Compound; Symmetry; Theory; Highest vibration at Γ, without the longitudinal shift [cm⁻¹]; Lowest optical vibration [cm⁻¹]; Root-mean-square frequency of the vibrations [cm⁻¹]
HfTi2C2; R-3m; r²SCAN; 604; 160; 388